First-principles data

Compound & Symmetry & System & Functional & Result \\
\hline
orthorhombic Na$_{2}$GeBr$_{2}$Cl$_{2}$ & Cmmm & uniaxially strained by +3% along [010] & DFT (r2SCAN) & lowest optical phonon at the zone centre (negative if imaginary) -36.39 cm⁻¹; mean electronic relative permittivity 3.426; long-wavelength refractive index (mean over directions) 1.851 \\
orthorhombic Ba$_{2}$SiS$_{4}$ & Ama2 & - & DFT (PBEsol) & lowest optical phonon at the zone centre (negative if imaginary) 37.65 cm⁻¹; mean electronic relative permittivity 4.893; long-wavelength refractive index (mean over directions) 2.212 \\
Sc3As2S & Immm & -3% biaxial strain in the (100) plane, other dimensions held & hybrid DFT (HSE06) & lowest optical phonon at the zone centre (negative if imaginary) 119.8 cm⁻¹ \\
orthorhombic ordered In$_{0.25}$Ga$_{0.75}$As & Pmm2 & +1% biaxial strain in (010), no Poisson relaxation & HISS & lowest optical phonon at the zone centre (negative if imaginary) 66.63 cm⁻¹ \\
Ga3Al3TeSe2S3 & P31m & - & rVV10 & lowest optical phonon at the zone centre (negative if imaginary) 66.53 cm⁻¹ \\
rhombohedral ScAgSeTe & R-3m & - & PET-OMat-S (machine-learned potential) & lowest optical phonon at the zone centre (negative if imaginary) 51.59 cm⁻¹ \\
Y3Sc2Ga2N7 & I4/mmm & - & SevenNet-l3i5 (machine-learned potential) & lowest optical phonon at the zone centre (negative if imaginary) -232.1 cm⁻¹ \\
orthorhombic SrCaPb$_{2}$O$_{6}$ & Pmc2$_{1}$ & - & DFT (r2SCAN) & lowest optical phonon at the zone centre (negative if imaginary) 58.09 cm⁻¹ \\